Simulation summary

We ran r2SCAN+rVV10 on the reaction O-[C4H12NSi]* + HfCl4 → O-HfCl3* + [C4H12NSi]Cl at a full inhibitor layer of bis(dimethylamino)dimethylsilane (bound by SiMe2(NMe2)2 + H* → SiC4H12N* + C2H7N; 0.7 per nm²) on SiOCH model surface of methylated a-SiO$_{2}$ (2.8 Si-CH$_{3}$/nm², 1.4 OH/nm²) (1.45 nm² of surface per supercell) (remark: one patch of a glass that a learned potential made; the slab may have a lower form) and found that its transition-state Bader charge of the reacting O atom is -1.57 e, its transition-state Bader charge of the reacting Si atom is 2.91 e, its transition-state Bader charge of the reacting Hf atom is 2.49 e and its transition-state Bader charge of the reacting Cl atom is -0.67 e.